Q: What does r2SCAN+SOC give for vacancy-ordered double perovskite SnCs$_{2}$Br$_{6}$?
A: The volume is 36.8 Å³ per atom.

Task: estimate the PET-OMat-S (machine-learned potential) result for monoclinic NbTa$_{2}$Ge$_{3}$Si$_{3}$ (C2).
Answer: volume 15.6 Å³ per atom

Task: estimate the PBE+D3(BJ) result for trigonal ordered MoSe$_{1.5}$Te$_{0.5}$ (P3m1) ((0001)-plane biaxial strain: -3%).
Answer: volume 19.8 Å³ per atom

Task: estimate the DFT (LDA) result for tetragonal tin magnesium sulfide (SnMgS$_{2}$) (P4mm).
Answer: volume 22.8 Å³ per atom

Q: What does rVV10 give for monoclinic ordered W$_{0.25}$Mo$_{0.75}$ (P2/m) (uniaxial [100] strain of +1.5%)?
A: The volume is 16.3 Å³ per atom.

Task: estimate the MEAM (force field) result for orthorhombic CoCu intermetallic (Pmm2) ((001)-plane biaxial strain: +1.5%).
Answer: volume 11.8 Å³ per atom

Q: What does DFT-r2SCAN give for TaWSe8 (P422)?
A: The volume is 22.6 Å³ per atom.

Task: estimate the PBE+U result for orthorhombic rubidium indium iron fluoride (RbIn$_{2}$FeF$_{10}$) (Pmma).
Answer: volume 15.1 Å³ per atom